CaC2-type YC$_2$; PBEsol; density of states within about 0.2 eV of the Fermi level: 0.252 states/eV per atom; mean Fermi velocity: 9.420 10⁵ m/s
NiMg [Pm-3m, #221], (110)-oriented surface, 8.5 Å thick film; LDA; density of states within about 0.2 eV of the Fermi level: 0.498 states/eV per atom